compound; symmetry; system; functional; remark; result; expt.
costibite (CoSbS); -; (100) in-plane biaxial strain of -3%; optB88-vdW; doubtful; near-Fermi-level density of states (DOS, window half-width ≈ 0.2 eV) 0.101 states/eV per atom; -
Zr2VRu3Si3; Amm2; (001) biaxial strain, ε∥ = +2%, ε⊥ = 0; DFT (PBE); -; "near-Fermi-level density of states (DOS, window half-width ≈ 0.2 eV) 0.633 states/eV per atom; spin polarization around the Fermi energy 24.41 %; largest on-site spin moment 1.061 Bohr magnetons"; -
ordered PtSe1.5Te0.5; P3m1; (0001) in-plane biaxial strain of -2.4%; DFT (r2SCAN); -; near-Fermi-level density of states (DOS, window half-width ≈ 0.2 eV) 0.517 states/eV per atom; -
TiCoNiSi3; R3m; (0001) in-plane biaxial strain of +1%; revTPSS; -; near-Fermi-level density of states (DOS, window half-width ≈ 0.2 eV) 0.467 states/eV per atom; -
LiIn; R-3m; -; DFT-LDA; -; "near-Fermi-level density of states (DOS, window half-width ≈ 0.2 eV) 0.436 states/eV per atom; Fermi-surface average of vF 9.281 10⁵ m/s; energy difference ΔE with respect to the Fd-3m phase 119.5 meV/atom"; -
HfNb2N3; P-3m1; -; DFT (PBEsol); -; near-Fermi-level density of states (DOS, window half-width ≈ 0.2 eV) 0.418 states/eV per atom; -
VPtTe4; P2/m; -; DFT-LDA; -; "near-Fermi-level density of states (DOS, window half-width ≈ 0.2 eV) 0.668 states/eV per atom; spin polarization around the Fermi energy 44.20 %; largest on-site spin moment 1.413 Bohr magnetons"; -
Ru2HgSi; P4/mmm; -; LAK; -; "near-Fermi-level density of states (DOS, window half-width ≈ 0.2 eV) 0.953 states/eV per atom; Fermi-surface average of vF 3.437 10⁵ m/s"; -
AlAgCu2; P2/m; -; DFT (PBEsol); -; "near-Fermi-level density of states (DOS, window half-width ≈ 0.2 eV) 0.295 states/eV per atom; Fermi-surface average of vF 9.190 10⁵ m/s"; -
CoAuAl; P3m1; -; DFT (r2SCAN); -; "near-Fermi-level density of states (DOS, window half-width ≈ 0.2 eV) 0.372 states/eV per atom; Fermi-surface average of vF 5.285 10⁵ m/s; spin polarization around the Fermi energy 4.74 %; largest on-site spin moment 1.575 Bohr magnetons"; -
ordered InP0.25Sb0.75; P3m1; (0001) biaxial strain, ε∥ = +1.6%, ε⊥ = 0; DFT (PBEsol); -; "near-Fermi-level density of states (DOS, window half-width ≈ 0.2 eV) 0.060 states/eV per atom; strain-induced change in total energy 5.482 meV/atom; mean in-plane stress (negative in compression) 1.643 GPa"; -
WB4; Immm; +1.5% biaxial strain in the (001) plane, other dimensions held; rev-vdW-DF2; -; near-Fermi-level density of states (DOS, window half-width ≈ 0.2 eV) 0.087 states/eV per atom; -
Hf2CN; R-3m; +1% biaxial strain in the (0001) plane; DFT (PBEsol); -; "near-Fermi-level density of states (DOS, window half-width ≈ 0.2 eV) 0.232 states/eV per atom; strain-induced change in total energy 4.010 meV/atom; mean in-plane stress (negative in compression) 5.448 GPa"; -
PdNiSi2; Pmn2_1; -; optB88-vdW; -; near-Fermi-level density of states (DOS, window half-width ≈ 0.2 eV) 0.312 states/eV per atom; -
HfPdNi2Ge2; P4mm; -; DFT (PBE); -; near-Fermi-level density of states (DOS, window half-width ≈ 0.2 eV) 0.997 states/eV per atom; -
TiNb2N3; Immm; uniaxial [001] strain of -2%; DFT (PBE); -; "near-Fermi-level density of states (DOS, window half-width ≈ 0.2 eV) 0.464 states/eV per atom; strain-induced change in total energy 4.343 meV/atom; applied uniaxial stress (σ > 0 for tension) -6.481 GPa"; -
Au2Sb; P4/nmm; fixed Cu2Sb cell; DFT (PBE); -; near-Fermi-level density of states (DOS, window half-width ≈ 0.2 eV) 0.295 states/eV per atom; -
HfWO4; Cmmm; -; DFT (PBEsol); -; near-Fermi-level density of states (DOS, window half-width ≈ 0.2 eV) 0.708 states/eV per atom; -
HfWN; Cm; on the lattice of TiWN; rev-vdW-DF2; -; near-Fermi-level density of states (DOS, window half-width ≈ 0.2 eV) 0.277 states/eV per atom; -
alpha′-CoFe; -; -; DFT (PBE); -; "near-Fermi-level density of states (DOS, window half-width ≈ 0.2 eV) 0.721 states/eV per atom; spin polarization around the Fermi energy -62.50 %; largest on-site spin moment 2.745 Bohr magnetons"; ordered moment = 3.05 μB (ordered CsCl type, for Fe, approximate)
Mg4N; Pm-3m; -; WC; -; near-Fermi-level density of states (DOS, window half-width ≈ 0.2 eV) 0.374 states/eV per atom; -
MnNiP; P-62m; -; MS2; -; "near-Fermi-level density of states (DOS, window half-width ≈ 0.2 eV) 0.558 states/eV per atom; spin polarization around the Fermi energy -19.78 %; largest on-site spin moment 2.639 Bohr magnetons"; -
TiMoS2Te2; P-6m2; (0001) biaxial strain, ε∥ = +1.5%, ε⊥ = 0; DFT-LDA; -; "near-Fermi-level density of states (DOS, window half-width ≈ 0.2 eV) 0.637 states/eV per atom; largest on-site spin moment 0.000 Bohr magnetons; spin polarization around the Fermi energy 17.19 %"; -
1T-PtSe2; -; -; optB88-vdW; doubtful: it relaxed to a cell whose proportions differ from the given one's by over 8%; "near-Fermi-level density of states (DOS, window half-width ≈ 0.2 eV) 0.172 states/eV per atom; Hill shear modulus 25.00 GPa; Hill Young's modulus EH 63.22 GPa; elastic tensor component C11 144.1 GPa; elastic tensor component C12 48.71 GPa; elastic tensor component C13 28.11 GPa"; -
Mg2Pb; Fm-3m; (001) biaxial strain, ε∥ = +1.5%, ε⊥ = 0; DFT (PBEsol); doubtful: the k-mesh, or the interpolation on it, may be too coarse; near-Fermi-level density of states (DOS, window half-width ≈ 0.2 eV) 0.121 states/eV per atom; -
Cr2SbTe; P-6m2; +2.4% biaxial strain in the (0001) plane, other dimensions held; AM05; -; "near-Fermi-level density of states (DOS, window half-width ≈ 0.2 eV) 0.587 states/eV per atom; Fermi-surface average of vF 4.113 10⁵ m/s; spin polarization around the Fermi energy 29.24 %; largest on-site spin moment 2.982 Bohr magnetons; strain-induced change in total energy 12.09 meV/atom; mean in-plane stress (negative in compression) 3.797 GPa"; -
ordered Ta0.5Nb0.5N; Pmm2; -; r2SCAN+rVV10; -; near-Fermi-level density of states (DOS, window half-width ≈ 0.2 eV) 0.039 states/eV per atom; -
B20 NiSi; P2_13; (001) in-plane biaxial strain of +2%; DFT (PBE); -; "near-Fermi-level density of states (DOS, window half-width ≈ 0.2 eV) 0.340 states/eV per atom; strain-induced change in total energy 3.247 meV/atom; mean in-plane stress (negative in compression) 2.157 GPa"; -
bcc Cr; -; -; DFT-LDA; -; "near-Fermi-level density of states (DOS, window half-width ≈ 0.2 eV) 0.675 states/eV per atom; Fermi-surface average of vF 5.608 10⁵ m/s"; -
A15 V3Ge; -; (001) in-plane biaxial strain of -4.5%; DFT (PBE); -; near-Fermi-level density of states (DOS, window half-width ≈ 0.2 eV) 0.870 states/eV per atom; -
PtCoSi2; P2_1/m; fixed PtPdSi2 cell; DFT-LDA; -; near-Fermi-level density of states (DOS, window half-width ≈ 0.2 eV) 0.360 states/eV per atom; -
MgSnS3; R3m; fixed MnSnS3 cell; r2SCAN+rVV10; -; near-Fermi-level density of states (DOS, window half-width ≈ 0.2 eV) 0.346 states/eV per atom; -